wurtzite MgTe (#186) | r²SCANh | calculated widest gap near the Fermi level: 3.680 eV | calculated gap between filled and empty levels: 3.680 eV [experimental value: band gap 3.49 eV (β, wurtzite, direct)]
Mg₈Si₃Ge (#221) | vdW-DF | energy of mixing from Mg2Ge and Mg2Si in the Fm-3m structure: 0.211 meV/atom
ZrRuCoGa (#216) | WC | density of states within about 0.4 eV of the Fermi level: 0.298 states/eV per atom
TaW₂B₄(100) slab (#71), 7.7 Å slab | rev-vdW-DF2 (remark: doubtful: it includes the strain energy of another functional's geometry) | surface energy: 3.49 J/m2
MoRu6 (C2/m) | WC (remark: doubtful: it includes the strain energy of another functional's geometry) | formation energy: 0.09 eV/atom
LiNbO2 (R3m), (11-20) surface, 10.1 Å film | HISS+SOC | calculated smallest direct gap: 1.221 eV
MoRu3Al2 (P4/mmm), Ni substituting for Al, 1 in 8 | AM05 (remark: doubtful: it includes the strain energy of another functional's geometry) | substitution energy: 2.21 eV
PtGe₂ (#2), point defect Pt_Ge[0] (site 1 of 2), supercell of 36 atoms | HSE06 hybrid DFT | density of states within about 0.4 eV of the Fermi level: 0.325 states/eV per atom
Zr₈N₃O₂(110) slab (#12), 5.5 Å slab | DFT (PBEsol) | work function: 3.25 eV
NbS₂ (#160), sheet, 1L nanosheet | TM (remark: doubtful: it includes the strain energy of another functional's geometry) | formation energy: -1.08 eV/atom
HfWO₄, (100) film, thickness ≈ 10 Å, indexed as {110} in the underlying tetragonal cell, Se substituted for the outermost O | DFT-LDA | density of states within about 0.2 eV of the Fermi level: 0.477 states/eV per atom
Ca5Zn4Ga (P4/mmm), (101) surface, 10.6 Å film | N12 | density of states within about 0.2 eV of the Fermi level: 0.611 states/eV per atom
hexagonal LuH₃, point defect v_H[0] (next to 9 H and 3 Lu), supercell of 24 atoms | DFT (PBEsol) (remark: doubtful) | net spin moment of the cell: 0.969 μB
YLuO₃(0001) slab (#148), 5.0 Å slab | HSE06 hybrid DFT | calculated band gap: 3.08 eV
Ba₂Bi (#139) | WC (remark: doubtful: it includes the strain energy of another functional's geometry) | formation energy: -0.89 eV/atom
Dion–Jacobson layered perovskite CsSr₂Nb₃O₁₀, point defect Ta_Nb (6-fold site), 1-in-6 replacement | HSE06 hybrid DFT (remark: doubtful: it includes the strain energy of another functional's geometry) | substitution energy: -0.74 eV